| compound | case | method | remark | solution energy (taking up rock-salt MgO and giving off monoclinic HfO2) [eV per Mg] | magnitude of the dopant-induced change in the vacuum potential step across the slab [eV] |
|---|---|---|---|---|---|
| free-standing HfO2 slab (parent phase: tetragonal P42/nmc, orientation: (101), cation layers: 6) | bare slab, Mg-doped in the central layers, 1 Hf replaced and 1 O removed per 45 Å² cell, indexed to a 3.6 × 3.6 × 5.2 Å cell | r2SCAN+rVV10 | not checked against measurements; includes the doped film's leaving its phase | 0.059 | 0.14 |